Calculated properties

- DyVO3 (Pnma): r2SCAN+U E_form -3.32 eV atom⁻¹
- monoclinic iron(III) phosphate (FePO4) (C2): DFT (r2SCAN) E_form -2.08 eV atom⁻¹; vs measured: FePO4 (phase not stated): formation enthalpy -1297 kJ/mol, or -2.24 eV/atom
- orthorhombic CsFe2Se3 (Cmcm): r2SCAN+rVV10 E_form -0.82 eV atom⁻¹
- Li11Co2N7 (P1): DFT (r2SCAN) E_form -0.38 eV atom⁻¹